Computed values

compound, method, remark, enthalpic barrier at 298 K from infinitely separated reactants along the singlet reaction path [kJ/mol]
gas-phase protolysis MoHCp(CO)3 + HCl → MoHCl(CO)3 + CpH, ωB97M-V//ωB97X-D3(BJ), this method missed its lab check on activation energies, 152.6